- Pb2ZrTiO6 (PZT 50/50) in I4mm, no. 107, substitutional Ta on the Zr site, 1 out of 4: DFT-PBE (remark: doubtful) total magnetization of the cell 0.481 Bohr magnetons, max. atomic spin moment m_s 0.215 Bohr magnetons
- Pb4Zn2SeTe5 in Pm, no. 6, substitutional P on the Te site (site 4 of 5), x_P = 10%: PBEsol+U (remark: doubtful) total magnetization of the cell 0.439 Bohr magnetons, max. atomic spin moment m_s 0.062 Bohr magnetons
- ordered Cd0.25Zn0.75O in P3m1, no. 156, substitutional P on the O site (site 3 of 8), 1 out of 24: DFT-HSE06 total magnetization of the cell 1 Bohr magnetons, max. atomic spin moment m_s 0.296 Bohr magnetons
- LiSrTiH6 in F-43m, no. 216, substitutional Cd on the Li site, 1 out of 4: revPBE total magnetization of the cell 5 Bohr magnetons, max. atomic spin moment m_s 0.662 Bohr magnetons
- Sn3GeSi2N8 in Pm, no. 6, neutral Si vacancy (site 1 of 2), 28-site supercell: LAK (remark: doubtful: the moment doesn't fit the electron count, so bands are partly filled on this k-mesh) total magnetization of the cell 3.499 Bohr magnetons, max. atomic spin moment m_s 0.847 Bohr magnetons
- ordered Ge0.5Si2.5N4 in Pm, no. 6, neutral N vacancy (site 1 of 8), 28-site supercell: PBE+D3(BJ) (remark: doubtful) total magnetization of the cell 1 Bohr magnetons
- Sn3SiC4 in P-43m, neutral C vacancy, 32-atom cell: DFT-PBEsol (remark: doubtful: the moment doesn't fit the electron count, so bands are partly filled on this k-mesh) total magnetization of the cell 0.665 Bohr magnetons, max. atomic spin moment m_s 0.093 Bohr magnetons
- ordered CdS0.6Se0.4 in R3m, no. 160, substitutional Sb on the Se site (site 1 of 2), x_Sb = 16.7%: DFT (LDA) (remark: doubtful) total magnetization of the cell 0.000 Bohr magnetons, max. atomic spin moment m_s 0.000 Bohr magnetons